Simulation summary

We ran DFT-PBEsol on Ti2CrIr (P4/mmm) and found that its elastic constant C33 is 373.3 GPa, its elastic constant C44 is 91.48 GPa, its Hill-averaged Poisson ratio is 0.306, its isotropic aggregate V_P is 5.844 km s⁻¹, its transverse sound velocity v_t of the polycrystalline aggregate is 3.092 km s⁻¹ and its Debye temperature derived from elastic moduli is 428.2 K.
We ran DFT-PBEsol on TiTa2Mo6 (P-31m) and found that its elastic constant C33 is 322.1 GPa, its elastic constant C44 is 109.2 GPa, its Hill-averaged Poisson ratio is 0.328, its isotropic aggregate V_P is 5.663 km s⁻¹, its transverse sound velocity v_t of the polycrystalline aggregate is 2.864 km s⁻¹ and its Debye temperature derived from elastic moduli is 381.0 K.
When MgCd4S3Te2 (I-4m2) is calculated with DFT-PBEsol, the elastic constant C33 is 59.30 GPa, the elastic constant C44 is 19.01 GPa, the Hill-averaged Poisson ratio is 0.368, the isotropic aggregate V_P is 3.787 km s⁻¹, the transverse sound velocity v_t of the polycrystalline aggregate is 1.731 km s⁻¹ and the Debye temperature derived from elastic moduli is 191.3 K.
We ran HSE12s on SrMg2Rh2 (I4/mmm) and found that its elastic constant C33 is 112.0 GPa, its elastic constant C44 is 29.46 GPa and its Hill-averaged Poisson ratio is 0.320.
When VWPd4 (P4/mmm) is calculated with DFT-PBEsol, the elastic constant C33 is 321.7 GPa, the elastic constant C44 is 116.0 GPa, the Hill-averaged Poisson ratio is 0.318, the isotropic aggregate V_P is 5.245 km s⁻¹, the transverse sound velocity v_t of the polycrystalline aggregate is 2.707 km s⁻¹ and the Debye temperature derived from elastic moduli is 371.4 K.
When SrPt2GaAl (I-4m2) is calculated with DFT-PBEsol, the elastic constant C33 is 146.1 GPa, the elastic constant C44 is 38.70 GPa, the Hill-averaged Poisson ratio is 0.379, the isotropic aggregate V_P is 3.784 km s⁻¹, the transverse sound velocity v_t of the polycrystalline aggregate is 1.670 km s⁻¹ and the Debye temperature derived from elastic moduli is 208.2 K.
When In5GaSe3S3 (P3m1) is calculated with rVV10, the elastic constant C33 is 39.07 GPa, the elastic constant C44 is 10.20 GPa and the Hill-averaged Poisson ratio is 0.281.
We ran DFT-HSE06 on Ti6AlAs2 (P-62m) and found that its elastic constant C33 is 173.6 GPa, its elastic constant C44 is 92.48 GPa and its Hill-averaged Poisson ratio is 0.263.
We ran r2SCAN+D3(BJ) on beryllium sulfide (P-3m1) and found that its elastic constant C33 is 39.75 GPa, its elastic constant C44 is 6.69 GPa and its Hill-averaged Poisson ratio is 0.261.
We ran DFT-PBEsol on Fr3OI (P63/mmc) and found that its elastic constant C33 is 29.17 GPa, its elastic constant C44 is 3.09 GPa, its Hill-averaged Poisson ratio is 0.281, its isotropic aggregate V_P is 1.688 km s⁻¹, its transverse sound velocity v_t of the polycrystalline aggregate is 0.931 km s⁻¹ and its Debye temperature derived from elastic moduli is 89.49 K.
When Na3Ba3SbBi2 (P-62m) is calculated with DFT-PBEsol, the elastic constant C33 is 55.39 GPa, the elastic constant C44 is 23.07 GPa, the Hill-averaged Poisson ratio is 0.222, the isotropic aggregate V_P is 3.111 km s⁻¹, the transverse sound velocity v_t of the polycrystalline aggregate is 1.860 km s⁻¹ and the Debye temperature derived from elastic moduli is 186.5 K.
When MgCd4O5 (I4/m) is calculated with DFT-PBEsol, the elastic constant C33 is 220.4 GPa, the elastic constant C44 is 57.20 GPa, the Hill-averaged Poisson ratio is 0.332, the isotropic aggregate V_P is 5.410 km s⁻¹, the transverse sound velocity v_t of the polycrystalline aggregate is 2.713 km s⁻¹ and the Debye temperature derived from elastic moduli is 392.8 K.
We ran DFT-PBEsol on Ti6CN2 (P42/mnm) and found that its elastic constant C33 is 435.6 GPa, its elastic constant C44 is 133.1 GPa, its Hill-averaged Poisson ratio is 0.245, its isotropic aggregate V_P is 8.860 km s⁻¹, its transverse sound velocity v_t of the polycrystalline aggregate is 5.147 km s⁻¹ and its Debye temperature derived from elastic moduli is 736.8 K.
We ran DFT-PBEsol on SnGe3Se3Te (R3m) and found that its elastic constant C33 is 56.16 GPa, its elastic constant C44 is 35.36 GPa, its Hill-averaged Poisson ratio is 0.238, its isotropic aggregate V_P is 3.761 km s⁻¹, its transverse sound velocity v_t of the polycrystalline aggregate is 2.207 km s⁻¹ and its Debye temperature derived from elastic moduli is 252.3 K.
When Ca3TaNb3N8 (R-3m) is calculated with DFT-PBEsol, the elastic constant C33 is 324.6 GPa, the elastic constant C44 is 111.5 GPa and the Hill-averaged Poisson ratio is 0.208.
When TiIrPt (P63/mmc) is calculated with DFT-PBEsol, the elastic constant C33 is 497.3 GPa, the elastic constant C44 is 76.18 GPa, the Hill-averaged Poisson ratio is 0.329, the isotropic aggregate V_P is 4.952 km s⁻¹, the transverse sound velocity v_t of the polycrystalline aggregate is 2.500 km s⁻¹ and the Debye temperature derived from elastic moduli is 340.7 K.